Simulation summary

Calculations on a C_O center in magnesium aluminum oxide spinel (Fd-3m, cubic) with HSE06 (remark: the host's gap may be too narrow) yield a transition level above valence band (-1/-2) of 5.20 eV and a transition level below conduction band (-1/-2) of 1.98 eV.
Calculations on a Te_O center in baddeleyite (zirconium oxide) (on the O site with 3 Zr neighbours at a mean 2.09 Å, net spin 0 μB at charge 0 and 1 μB at charge -1) with HSE06 yield a transition level above valence band (0/-1) of 4.92 eV and a transition level below conduction band (0/-1) of 0.37 eV.
Calculations on free-standing single layer of 1T-ZrS2 with one adsorbed sulfur atom with dielectric-dependent range-separated hybrid r²SCAN (remark: one charge is never the lowest in HSE06 (negative U); such values missed their lab check) yield a transition level above valence band (0/-1) of 2.82 eV, a transition level below conduction band (0/-1) of 0.03 eV, a transition level relative to the vacuum level (0/-1) of -4.68 eV, a transition level above valence band (-1/-2) of 1.78 eV, a transition level below conduction band (-1/-2) of 1.08 eV and a transition level relative to the vacuum level (-1/-2) of -5.73 eV.
Calculations on interstitial W in cubic BAs (F-43m) with DD-RSH-CAM (remark: a lower state may be missing; spin-orbit coupling matters here, and is left out; less sure for a partly filled d or f shell; this method missed its lab check) yield a transition level above valence band (+1/0) of 0.65 eV and a transition level below conduction band (+1/0) of 1.14 eV.
Calculations on a S_O center in beta-gallia (C2/m, monoclinic) (on the 4i site with 3 Ga neighbours at a mean 1.91 Å) with HSE06 (remark: an unsure finite-size correction; the host's gap may be too narrow) yield a transition level above valence band (+6/+2) of 1.34 eV and a transition level below conduction band (+6/+2) of 2.89 eV.
Calculations on an extra Rh atom in hydrogenated amorphous silicon nitride (SiN:H) with 20% H (mean over cells' lowest sites) with PBEsol on r²SCAN geometries (remark: not checked against measurements; the glass is a bond-switching model) yield a transition level above valence band (+1/-1) of 1.66 eV.
With r²SCAN with HSE06 band edges, we obtain for a F_i center in t-hafnium dioxide (remark: a lower state may be missing; a charge may not be stable; the host's gap may be too narrow; the carriers probably lie mostly on the host's atoms) a transition level above valence band (+3/+1) of 1.40 eV, a transition level below conduction band (+3/+1) of 4.96 eV, a transition level above valence band (+1/-1) of 1.93 eV and a transition level below conduction band (+1/-1) of 4.43 eV.
Calculations on As_Si–Si_i in Si (silicon) (in its lowest form at each charge) with DD-r²SCAN (remark: the pair may not be bound) yield a transition level above valence band (+3/+1) of 0.13 eV, a pressure coefficient of the transition level's height above the valence band (+3/+1) of 5 meV/GPa and a pressure coefficient of the transition level's depth below the conduction band (+3/+1) of -22 meV/GPa.
Calculations on a Sr_Si center in α-silicon nitride (on the 6c site with 4 N neighbours at a mean 1.74 Å) with DD-RSH-CAM (remark: a charge may not be stable; the carriers may be the host's own) yield a transition level above valence band (+4/+3) of 0.20 eV and a transition level below conduction band (+4/+3) of 7.05 eV.
With HSE06, we obtain for B_Al–v_Al in AlN (aluminum nitride) (in its lowest form at each charge) (remark: not checked against measurements) a transition level above valence band (-2/-3) of 3.03 eV, a pressure coefficient of the transition level's height above the valence band (-2/-3) of 9 meV/GPa and a pressure coefficient of the transition level's depth below the conduction band (-2/-3) of 35 meV/GPa.
Calculations on interstitial C in InAl7N8 (Cm) (an ordered alloy) with HSE06 (remark: a lower state may be missing; the host's gap may be too narrow; this method missed its lab check) yield a transition level above valence band (+4/+2) of 0.57 eV, a transition level below conduction band (+4/+2) of 3.98 eV, a transition level above valence band (+2/+1) of 1.99 eV, a transition level below conduction band (+2/+1) of 2.56 eV, a transition level above valence band (+1/0) of 2.75 eV and a transition level below conduction band (+1/0) of 1.80 eV.
With G₀W₀@r²SCAN + r²SCAN+rVV10 relaxation energies, we obtain for a Pt_Mo center in 2H-molybdenum(IV) sulfide (P63/mmc, hexagonal) (remark: spin-orbit coupling matters here, and is left out; less sure for a partly filled d or f shell; not converged with the cell's size; not checked against measurements) a transition level above valence band (+1/0) of 0.07 eV and a transition level above valence band (0/-1) of 0.64 eV.
Calculations on interstitial Mo in cubic SrTiO3 (Pm-3m) with DD-RSH-CAM (remark: a lower state may be missing; less sure for a partly filled d or f shell; this method missed its lab check) yield a transition level above valence band (+1/0) of 4.19 eV and a transition level below conduction band (+1/0) of 0.08 eV.
With r²SCAN+rVV10 + SOC, we obtain for an adatom of O on free-standing monolayer MoSi2N4 (remark: such values missed their lab check) a transition level above valence band (+1/0) of -0.44 eV, a transition level below conduction band (+1/0) of 2.34 eV, a transition level relative to the vacuum level (+1/0) of -5.91 eV, a transition level above valence band (0/-1) of 0.48 eV, a transition level below conduction band (0/-1) of 1.42 eV and a transition level relative to the vacuum level (0/-1) of -5.00 eV.
Calculations on a Zn_i center in AlAs (aluminum arsenide) with G₀W₀@r²SCAN + r²SCAN relaxation energies (remark: a lower state may be missing; not converged with the cell's size; not checked against measurements) yield a transition level above valence band (+2/0) of 1.45 eV.
With G₀W₀@r²SCAN + r²SCAN relaxation energies, we obtain for interstitial W in zinc-blende BP (F-43m) (remark: a lower state may be missing; spin-orbit coupling matters here, and is left out; less sure for a partly filled d or f shell; not converged with the cell's size; not checked against measurements) a transition level above valence band (+2/+1) of 0.30 eV and a transition level above valence band (+1/0) of 0.88 eV.
Calculations on a Hg_Si center in zinc blende SiGe (an ordered alloy, in its lowest form at each charge) with r2SCAN (remark: the spin is unsure; not checked against measurements) yield a transition level above valence band (0/-1) of 0.22 eV, a pressure coefficient of the transition level's height above the valence band (0/-1) of -1 meV/GPa and a pressure coefficient of the transition level's depth below the conduction band (0/-1) of -16 meV/GPa.
With DD-r²SCAN, we obtain for As_N–H_i in GaN (gallium(III) nitride) (net spin 1 μB at charge 0 and 0 μB at charge -1, in a metastable form at charge 0) (remark: one charge is never the lowest (negative U)) a transition level above valence band (0/-1) of 1.91 eV and a transition level below conduction band (0/-1) of 1.78 eV.
Calculations on a Mg_As center in As2Se3 (arsenic(III) selenide) (C2/m, monoclinic) (on the 4i site with 6 Se neighbours at a mean 2.68 Å) with DD-RSH-CAM + a hydrogenic model with r²SCAN's band mass (remark: this method missed its lab check) yield a transition level above valence band (0/-1) of 0.00 eV and a transition level below conduction band (0/-1) of 0.94 eV.
With dielectric-dependent range-separated hybrid r²SCAN, we obtain for Pt-site S in free-standing 1T-PtS2 single layer (remark: such values missed their lab check) a transition level above valence band (0/-1) of 2.89 eV, a transition level below conduction band (0/-1) of 0.28 eV and a transition level relative to the vacuum level (0/-1) of -4.38 eV.
Calculations on a La_Ce center in fluorite cerium(IV) oxide with HSE06 (remark: less sure for a partly filled d or f shell; r2SCAN misplaces the host's 4f levels; the host's gap may be too narrow; not checked against measurements) yield a transition level above valence band (+3/+2) of 0.47 eV, a transition level below conduction band (+3/+2) of 3.16 eV, a transition level above valence band (+2/+1) of 0.89 eV, a transition level below conduction band (+2/+1) of 2.74 eV, a transition level above valence band (+1/-1) of 1.10 eV and a transition level below conduction band (+1/-1) of 2.53 eV.
Calculations on an In atom inserted into amorphous SiOCN containing 11% H (mean over cells' lowest sites) with HSE06 on r²SCAN geometries (remark: not checked against measurements; the glass is a bond-switching model; charge or spin leaves the guest in some cells; inside a band) yield a transition level above valence band (+3/+2) of -0.26 eV.
With r²SCAN+rVV10, we obtain for Se-site CO substitutional in a freestanding trigonal-prismatic (2H) MoSe2 monolayer (remark: such values missed their lab check) a transition level above valence band (+1/0) of -0.20 eV, a transition level below conduction band (+1/0) of 1.77 eV, a transition level relative to the vacuum level (+1/0) of -5.78 eV, a transition level above valence band (0/-1) of 1.01 eV, a transition level below conduction band (0/-1) of 0.56 eV and a transition level relative to the vacuum level (0/-1) of -4.57 eV.
With G₀W₀@r²SCAN + r²SCAN relaxation energies, we obtain for an As_i center in GaP (gallium(III) phosphide) (remark: a lower state may be missing; the guest may have taken a host atom's site; not converged with the cell's size; not checked against measurements) a transition level above valence band (+1/0) of 1.04 eV.